Co3In2O8 in C2/m, (110) surface, 9.9 Å film by HISS => net magnetic moment 0.23 μB/atom
TiNiSnS3 in P21/m, isolated sheet, 1L by DFT-LDA => work function 4.22 eV
Ti2TaVO8 in Imm2 by HSE => volume 10.7 Å³/atom
Sn2S3Se in Cm, sheet, 2 layers by r²SCAN (remark: doubtful) => ionization energy 6.77 eV
ordered Hf0.5Ti0.5Ni(010) slab in P21/m, 7.9-Å-thick slab by HISS => calculated band gap 0.00 eV
Sc3AsTe3 in P21/m, Se substituting for As, 1 in 4 by BEEF-vdW (remark: doubtful: it includes the strain energy of another functional's geometry) => substitution energy -0.71 eV
CsCoC4O4 in I-4, neutral C monovacancy, 40-site supercell by DD-PBE0 => calculated widest gap near the Fermi level 5.784 eV, calculated gap between filled and empty levels 5.784 eV, net spin moment of the cell 2 μB, largest spin moment on one atom 1.913 μB
AuAg8(110) slab in I4/mmm, 12.2-Å-thick slab by HSE => calculated band gap 0.00 eV
scheelite SrWO4 in I41/a, (101) surface, 4.9 Å film by MACE-MPA-0 (machine-learned potential) => surface energy 0.51 J/m2
SrPd2In(10-10) slab in R-3m, 8.0-Å-thick slab by GGA-PBEsol => work function 3.35 eV
Sr3Pd2Al9 in Immm, Sn substitutional on Al (4-fold site), 3.7% Sn doping by HSE (remark: doubtful: the cells may differ in a second way, such as a distortion that only some of them made, so their differences needn't come from the stated change) => density of states within about 0.4 eV of the Fermi level 0.304 states/eV per atom
ScPd5As in P4/mmm, Al substituting for As, 1 in 4 by r²SCAN => lattice constant a 3.995 Å, lattice constant c 6.996 Å, mean distance from the doped site to its 8 nearest neighbours 2.506 Å, change in volume per atom -0.412 %
KSrBr3 in Cmcm by HSE => lattice constant a 4.463 Å, lattice constant b 14.66 Å, lattice constant c 11.12 Å, density 3.345 g/cm³, mean distance to the nearest neighbour 3.097 Å, shortest distance between two atoms 3.036 Å
Ag3Cu2Al2 in R3m, Rh substituting for Cu (next to 6 Ag and 6 Cu), 1 in 8 by rev-vdW-DF2 (remark: doubtful: it includes the strain energy of another functional's geometry) => substitution energy 0.19 eV
V2O5 in C2/m by r2SCAN+D3(BJ) => formation energy -2.45 eV/atom; vs observed: V2O5 (Pmmn): formation enthalpy = -370.6 kcal/mol (298.15 K)
Hf2Pd2Au(110) slab in Cmcm, 9.3-Å-thick slab by HSE03 (remark: doubtful: it includes the strain energy of another functional's geometry) => surface energy 1.79 J/m2